TiSiC2 (P3m1), +2% biaxial strain in the (0001) plane, other dimensions held
functional: DFT (LDA)
lowest optical phonon at the zone centre (negative if imaginary): 73.07 cm⁻¹